Computed values

[r2SCAN+rVV10] (101) surface of α-cristobalite SiO₂ with 4.9 Q³ silanols/nm², band of the bend of OH bonded to Hf and Si (the lower in wavenumber of 2 such; one mode per cell) at the reacting site before the step Hf-O-H* + ZnEt2 → Hf-O-ZnEt* + C2H6 (earlier: HfCl4 binds at O-H and loses Cl as HCl, then H2O replaces the grafted group's Cl with OH, releasing HCl (three times)), 1.6 nm² cell (remark: not checked against measurements; less sure, as it couples to atoms that were held): infrared intensity (per cell, field normal to the surface) = 16 km/mol
[PBEsol] Si(001)-(2×1) with its outermost layer of Ge, otherwise bare, band of the scissor of SiH2 bonded to two Ge (one mode per cell) at the reacting site before the step SiH2* → SiH* + H* (bridging neighbouring atoms of two dimers in one row (Ge and Ge)), 2.4 nm² cell (remark: not checked against measurements): infrared intensity (per cell, field normal to the surface) = 39 km/mol
[r2SCAN+rVV10] β-Si₃N₄(0001) surface terminated with 6.0 NH₂ and 6.0 NH per nm², band of the rock of NH2 bonded to Hf and N (mixed with the twist of NH2 bonded to Hf and N; one mode per cell) at the reacting site after the step N-HfCl3* + N2H4 → N-HfCl2(NHNH2)* + HCl (earlier: HfCl4 binds at N-H and loses Cl as HCl), 1.5 nm² cell (remark: not checked against measurements; the product may have lower forms; less sure, as it couples to atoms that were held): infrared intensity (per cell, field normal to the surface) = 0.2 km/mol
[PBEsol] bare amorphous InGaZnO₄, band of the antisymmetric deformation of CH3 bonded to Al (2 modes per cell) at the reacting site after the step AlMe2* → AlMe* + Me* (earlier: AlMe3 monomer dissociates at its bond to Me), 1.2 nm² cell (remark: not checked against measurements; one small patch, and a learned potential made the glass; the product may have lower forms; rough, from few k-points): infrared intensity (per cell, summed over both in-plane directions) = 2.6 km/mol